At the r²SCAN level, substitutional Mo on the Zn site in B4 zinc oxide (charge +2, 2 unpaired electrons) (remark: rough, as an atom is too loosely held to be harmonic; its structure depends on the supercell's size) shows an on-site spring constant k<sub>min</sub> of molybdenum in the most compliant direction of 18.4 eV/Å², an on-site IFC of Mo (intermediate axis) of 35.6 eV/Å² and a largest eigenvalue of the on-site force-constant matrix of Mo of 35.6 eV/Å².

At the rev-vdW-DF2 level, Si2H6 adsorbed on Mo(110) precovered with 5.3 I per nm² (1.12 nm² cell) (remark: this method missed its lab check on clean surfaces; an adsorbed state may be short-lived; only a state on top of the layer, and a chemisorbed one may have been missed; it may split as it lands) shows an adsorbate binding energy (negative = attractive) of -0.28 eV.

According to r2SCAN+rVV10, a shorted metal-ferroelectric-metal structure of Pca2_1 Hf<sub>0.5</sub>Zr<sub>0.5</sub>O<sub>2</sub>(001) with Ta-terminated TaN(111) as top and bottom electrodes (8 cation planes thick, ordered alloy, rock-salt TaN strained to fit the film, abrupt single-domain model, polarization counted from cubic fluorite, with 1/2 O removed and 1/2 N added for each outermost cation at its top interface, polarized toward the top interface, at the interface that the polarization points toward) (remark: not checked against measurements; an electrode reconstructed; the film reconstructed here) has a Zr(film)–Ta(electrode) contacts per unit interface area of 16.4 per nm², a closest Zr(film)···Ta(electrode) contact of 2.88 angstrom, an average Zr(film)–Ta(electrode) contact distance of 3.48 angstrom, a Hf(film)–Ta(electrode) contacts per unit interface area of 12.6 per nm², a closest Hf(film)···Ta(electrode) contact of 2.92 angstrom and an average Hf(film)–Ta(electrode) contact distance of 3.21 angstrom.

According to RPBE//r2SCAN+rVV10, the reaction SiH4 → SiH3* + H* (dissociative adsorption) on pristine Ni(111) surface (0.83 nm² cell) (remark: not checked against measurements) has an E<sub>rxn</sub> (product vs. separated reactants) of -1.23 eV.

According to r2SCAN+rVV10, the band of the rock of CH3 bonded to C (mixed with the twist of CH2 bonded to C and two Rh; scissor of CH2 bonded to C and two Rh; the highest in wavenumber of 3 such; one mode per cell) at the reacting site before the step Et* + H* → C2H6 (earlier: C2H6 dissociates at a bond to H) on bare Rh(111) (1.0 nm² cell) has a participation of the named motion in the band of 37 %.

According to PBEsol, Cl replacing N at the (11-21) twin boundary in TaN with the WC structure (one solute atom per 0.66 nm²) (remark: not checked against measurements) has a Δ(2γ_int) per solute atom in the Rice-Wang model, solute at its most stable site on either fracture surface (negative = embrittling) of -4.77 eV.

At the RPBE//r2SCAN+rVV10 level, the reaction O-H* + WF6 → O-WF5* + HF (first ligand exchange) on hydroxylated rutile SnO<sub>2</sub>(110) (4.7 terminal OH nm⁻², 4.7 bridging OH nm⁻²) (1.29 nm² cell) (remark: r2SCAN+rVV10 missed its lab check on barriers; sensitive to the slab's thickness) shows an activation energy from an intermediate of 0.41 eV, a transition-state energy relative to the separated reactants of 1.03 eV, a reverse barrier (largest rise from a minimum to a saddle) of 0.78 eV and an effective energy barrier including the desorption step (largest climb from any state to any later state) of 1.03 eV.

At the RPBE + transition-state theory with a kT/h prefactor level, an O3≡Si• dangling bond near the SiO<sub>2</sub>/Si<sub>0.5</sub>Ge<sub>0.5</sub>(001) interface, with the Si<sub>0.5</sub>Ge<sub>0.5</sub> pseudomorphically strained to Si (3.6 Å into the amorphous SiO2 from interface 2, total charge 0, reaction: Si-H + HCl → Si-Cl + H2) (remark: one path at one site in one model; not checked against measurements) shows a log10(k<sub>f</sub>/s⁻¹) with zero-point energy correction at 125 °C of -4.6 and a log10(k<sub>f</sub>/s⁻¹) with zero-point energy correction at 400 °C of 2.8.

At the r2SCAN+rVV10//rev-vdW-DF2 level, SiH<sub>2</sub>Cl on NbSi<sub>2</sub>(10-12) with Si termination and an Cl precoverage of 9.1 per nm² (1.53 nm² cell) (remark: the same calculation in rev-vdW-DF2 missed its lab check on clean surfaces; the surface itself rearranges; the layer rearranges into a higher form than its reference, and a lower one may exist; an adsorbed state may be short-lived; the layer has a lower arrangement that the search missed; the search may have missed a lower arrangement of the layer; may include a further rebuilding of the surface) shows an E<sub>form</sub> (ref. SiH<sub>4</sub>(g), HCl(g), H<sub>2</sub>(g)) of -0.76 eV and a ΔE<sub>ads</sub> relative to the clean surface (positive = weaker adsorption) of 1.09 eV.

At the ωB97M-V/C-PCM//B3LYP-D4 level, the cleavage of the Al–As bond by HCl in water for the Al(OH)<sub>2</sub>(H<sub>2</sub>O)-AsH<sub>2</sub> cluster model of AlAs (3 further explicit waters, etchant at 1 mol/L, its parts already together, direct path with no adduct) (remark: this method missed its lab check; includes the metal's uptake of water; the metal may hold too few waters) shows a Gibbs free energy of the reactant complex relative to the separated reactants at 25 °C of -32.0 kJ/mol, a G(TS1) − G(separated reactants) for H transfer at 25 °C of 27.1 kJ/mol, a ΔG(separated reactants → intermediate) at 25 °C (bond intact, no new groups on the metal other than aqua ligands) of -56.8 kJ/mol, a second-transition-state Gibbs free energy relative to the reactant asymptote, Al-Cl forms and Al-As breaks, 25 °C of -30.4 kJ/mol and a Gibbs free energy of the product complex relative to the separated reactants at 25 °C of -103.2 kJ/mol.

According to PBEsol, diffusion of the pair of substitutional Fe and a vacancy on Ti sites along the Σ13 (510)[001] symmetric tilt grain boundary in rock-salt TiN (remark: not checked against measurements) has an activation energy for migration along [001] of 2.86 eV, an activation energy for migration along [1-50] of 3.93 eV, a lowest activation energy for migration along the boundary minus that in the bulk of -0.30 eV and a migration barrier in the easiest direction minus the bulk's, plus the segregation energy of -1.31 eV.

According to r²SCAN, an In atom (bonded to 7 O; 3.98 Å from the defect) at an O vacancy holding one H (charge -1; as H on metal; the missing O was bonded to 2 In and 2 Zn; nearest metals Zn at 1.9 Å, In at 2.2 Å, In at 2.3 Å, Zn at 2.3 Å and Zn at 3.0 Å) in amorphous In-Ga-Zn oxide (In:Ga:Zn = 3:1:1) (remark: not checked against measurements; a learned potential made the glass; it may ionize in a larger cell; metals trap two of the electrons, and in HSE06 such forms are almost never as stable as charge +1; without the cell's charged background, about 0.2 eV higher per unit of positive charge; with the core hole its sign may differ) has a ΔE<sub>B</sub>(In 1s, initial state) with respect to the pristine-film In average of 0.26 eV and a defect-induced initial-state shift in the In 1s binding energy of the same atom of 0.02 eV.

At the r2SCAN with a full core hole level, an O atom (of a hydroxyl; neighbours In at 2.14 Å (which has 5 O), In at 2.20 Å (6 O); H at 0.977 Å; 0.98 Å from the defect) at interstitial H (charge +1; as a hydroxyl; nearest metals In at 2.6 Å, Ga at 2.7 Å, In at 2.7 Å, In at 3.3 Å and In at 3.4 Å) in amorphous phase of In-Ga-Zn-O with 10:1:1 cation stoichiometry (1 eV broadening, energy scale calibrated to ZnO's measured peak) (remark: such values missed their lab check; a learned potential made the glass; includes a lasting rearrangement of the glass) shows a rising-edge energy at 0.25 Mb in the O K-edge absorption spectrum of 532.87 eV, an O K-edge XAS intensity-weighted average energy (IWAE, 528–548 eV) of 538.95 eV, an O K-edge XANES peak energy (peak 1 of 3) of 536.5 eV, an energy of the 2nd of 3 maxima in the oxygen K-edge X-ray absorption spectrum of 538.9 eV and an oxygen K-edge NEXAFS peak position (3rd peak out of 3) of 545.7 eV.

According to LDA, Sc-substituted polar orthorhombic HfO<sub>2</sub> with Sc on 12.5% of cation sites and 3.12% of the O sites vacant to compensate it ((111) film at 0% biaxial strain, one quasi-random Hf28Sc4O62 cell, uniform polarization reversal through the tetragonal structure) (remark: the same calculation in r2SCAN+rVV10 missed its lab check; the tetragonal structure is distorted; real films switch at far lower fields) has a theoretical intrinsic coercivity from the steepest slope of the polarization-reversal path, forward of 15.5 MV/cm and a backward intrinsic coercive field (maximum-slope estimate from the switching path) of 8.1 MV/cm.

At the HISS + transition-state theory with r2SCAN prefactors level, F_O in amorphous In-Ga-Zn-O (In:Ga:Zn = 4:2:3) (mean over sites) (remark: a learned potential made the glass; not checked against measurements; a lower hop is often missed; one hop doesn't show how mobile it is) shows a lg of the lowest-barrier F migration-hop rate in s⁻¹, charge +1, at 100 °C of -11.2, a lg of the lowest-barrier F migration-hop rate in s⁻¹, charge +1, at 250 °C of -4.2 and a lg of the lowest-barrier F migration-hop rate in s⁻¹, charge +1, at 400 °C of -0.3.

At the rev-vdW-DF2 level, C<sub>2</sub>H<sub>4</sub>* on CO-precovered Ir(211), 4.4 CO nm⁻² (1.82 nm² cell) shows a shortest interfacial C–Ir bond, adsorbate C to surface Ir of 2.12 angstrom, a d(C–H) in the adsorbate of 1.10 angstrom and a d(C–C) in the adsorbate of 1.47 angstrom.

At the harmonic transition-state theory on RPBE//rev-vdW-DF2 level, the reaction CH* → C* + H* on Si-terminated tetragonal WSi2(112) precovered with 4.8 F per nm² (1.24 nm² cell) (remark: the surface itself rearranges) shows a base-10 logarithm of the forward reaction rate constant in s⁻¹ at 200 °C of -5.0, a base-10 logarithm of the forward reaction rate constant in s⁻¹ at 300 °C of -1.8, a base-10 logarithm of the forward reaction rate constant in s⁻¹ at 400 °C of 0.5 and a log10 of the reverse rate constant in s⁻¹ at 300 °C, per site at unit coverages of 7.8.

According to DD-PBE0 on HSE06 geometries, the vacancy–Mg complex (V<sub>N</sub>–Mg<sub>B</sub>) in c-boron nitride (charge -1, spin 1/2, about Cs symmetry, nucleus: B with 4 N at 1.54 to 1.57 Å, 2.45 Å from the atom with the most spin, mean of 2 alike) has a ¹¹B isotropic HFCC of 19.7 MHz, a ¹¹B anisotropic hyperfine constant b (A∥ = a + 2b) of 2.05 MHz, an e²qQ/h for ¹¹B of -0.21 MHz and a ∫(ρ↑ − ρ↓) dV over the atom's Voronoi cell of 0.019 electrons.

At the DD-PBE0 + transition-state theory with r2SCAN prefactors level, oxygen vacancy (V_O) in amorphous indium gallium oxide with In:Ga = 1:1 (mean over sites) (remark: a learned potential made the glass; not checked against measurements; in r2SCAN it would probably ionise first at most sites; a larger cell would probably lower r2SCAN's barrier at most sites) shows a log10 of the vacancy jump rate in Hz at 400 °C, lowest-barrier jump, charge state 0 of 0.3.

According to r2SCAN with semicore states, an O atom (bonded to 3 In and 1 Zn at 2.05 to 2.24 Å) in amorphous indium zinc oxide with an atomic In:Zn ratio of 1:2 (defect-free, quenched sample 5) (remark: such values missed their lab check; a learned potential made the glass) has an oxygen-17 quadrupolar coupling C_Q of 1.20 MHz.

At the LC-ωPBE-D3(BJ)/SMD//B3LYP-D4 level, H<sub>2</sub>SO<sub>5</sub> oxidation of the Si–H bond in Si(OSiH<sub>3</sub>)<sub>2</sub>(SiH<sub>3</sub>)-H in water (cluster model of native oxide on Si) (3 further explicit waters, etchant at 1 mol/L, its parts already together, multistep oxidation) (remark: this method missed its lab check) shows a Gibbs free energy of the reactant complex relative to the separated reactants at 25 °C of 30.2 kJ/mol, a Gibbs free energy of the first transition state (Si-O bond formation and 3 H transfers) relative to the separated reactants at 25 °C of 81.9 kJ/mol, a Gibbs energy of TS II relative to the separated reactants, H–O bond formation, Si–H bond cleavage, O–O bond cleavage and 3 H transfers, 25 °C of 129.1 kJ/mol and a Gibbs free energy of the product complex relative to the separated reactants at 25 °C of -447.5 kJ/mol.

According to r2SCAN on r2SCAN+rVV10 geometries, a surface Co atom (bonded to 9 Co, and to Si and I of the adsorbate; 0.1 Å above the adsorbate-free surface's top heavy atom; one of 2 alike) beside reacted SiI4 (split into Si (on Co) and 4 × I (on Co)) on adsorbate-free Co(0001) (coverage 1.19 per nm²) (remark: other products may be lower) has a ground-state Bader charge of Co of -0.07 e, an atoms-in-molecules (AIM) charge on Co with the core vacancy present and its charge counted of -0.13 e, a Co local magnetic moment (spin part, ground state) of 1.62 μ_B and an on-site spin magnetic moment μ<sub>s</sub> of Co (XPS final state, with core hole) of 0.32 μ_B.

According to r2SCAN on HSE06 geometries, Y on Al's site next to a vacancy of O in alpha-Al2O3 (space group R-3c) (charge -1, spin 1/2, about C1 symmetry, nucleus: O with 4 Al at 1.84 to 2.05 Å, 2.99 Å from the atom with the most spin) has a quadrupolar coupling constant χ of oxygen-17 of 2.52 MHz and a ∫(ρ↑ − ρ↓) dV over the atom's Voronoi cell of 0.041 electrons.

According to PBE0-D3(BJ)//ωB97X-D3(BJ), gaseous Mn(CF3)(CO)4 (name: tetracarbonyl(trifluoromethyl)manganese) (remark: not checked against measurements; a ground state's spin is unsure) has an adiabatic ionization energy of 8.53 eV.